First-principles data

Br10Ce6Ru in P-1 / r²SCAN+U / minimum cerium–ruthenium bond distance d_min 2.72 Å / minimum cerium–bromine bond distance d_min 2.91 Å
AgTeSe in R3m / r²SCAN+rVV10 / minimum tellurium–selenium bond distance d_min 2.51 Å / minimum silver–selenium bond distance d_min 2.74 Å
CuNbRh in I4mm / DFT-r2SCAN / minimum niobium–rhodium bond distance d_min 2.66 Å / minimum niobium–copper bond distance d_min 2.69 Å
F7HoPt in P21/c / DFT-r2SCAN / minimum platinum–fluorine bond distance d_min 1.93 Å / minimum holmium–fluorine bond distance d_min 2.15 Å